| crystal | symmetry | system | method | result |
|---|---|---|---|---|
| NbAu | P4/mmm | - | PBEsol | atomic volume 17.0 Å^3/atom |
| orthorhombic IrIn2BiO8 | Cmmm | (001)-plane biaxial strain: -1.6% | r²SCAN | highest spin magnetic moment among all atomic sites 1.145 Bohr magnetons; strain energy 6.133 meV/atom; mean in-plane stress (negative in compression) -4.563 GPa |
| La4PSe3 | I4/mmm | +2.25% biaxial strain in the (001) plane | r²SCAN | out-of-plane strain ε⊥ for the (001) orientation -0.550 % |
| monoclinic K2CaSnSe4 | P2/m | - | HSE06 | calculated E_gap 0.80 eV |